DFT results

Crystal	experimental value	Theory	Density [g/cm³]	Energy above competing phases [meV/atom]	Cohesive energy [eV/atom]	States at Fermi level [per eV per atom]
C15 ZrMo<sub>2</sub>	density 8605 kg/m³ (C15 Laves, polycrystal, X-ray density)	r²SCAN	8.58	-106	5.78	0.50